DFT results

formula; case; theory; remark; stable charge state at the VBM of 4H-SiC [e]; q(EF = EC), 4H-SiC [e]
Si on C's site near the interface of SiO2 on 4H-SiC(1-100); 0.2 Å into the amorphous SiO2 from interface 2, at a site bonded to 1 O + 3 Si; HISS; "one site in one model; shallow levels aren't counted; its depth differs with its charge"; 2; 0.00